First-principles data

r2SCAN gives the (001) face of La3PtSi3 (Imm2) a ΔE_ads of undissociated CH4 at the r²SCAN level of -0.14 eV.
r2SCAN gives the (101) face of K2GeSe3 (P-1) a ΔE_ads of undissociated CH4 at the r²SCAN level of -0.11 eV.